{"compound": "orthorhombic MnGa6", "space_group": "#63", "system": "Li substituting for Ga (site 2 of 3), 1 in 24", "method": "HSE06", "remark": "doubtful: the run may have ended in a false, metastable or unconverged electronic or spin state", "density of states within about 0.4 eV of the Fermi level [states/eV per atom]": 0.338, "spin polarisation near the Fermi level [%]": -9.80, "net spin moment of the cell [μB]": 12.69, "largest spin moment on one atom [μB]": 3.707}